DFT results

- GeMgMn, (001)-oriented film, about 13 Å thick, with Cd for the outermost Mg: DFT-PBEsol work function φ 4.12 eV
- CuFeOSe (space group P3m1, no. 156), (112̄0) surface, 7.0 Å film: DFT-PBE (remark: not the ground state) work function φ 5.23 eV
- δ-HfN, (001) surface, 4.5 Å film: DFT-PBEsol work function φ 2.93 eV; vs measured: HfN (Fm-3m): work function = 3.7 eV
- NiRuSi₄ (space group P4/mmm, no. 123), (101) surface, 12.8 Å film: DFT-PBE work function φ 4.96 eV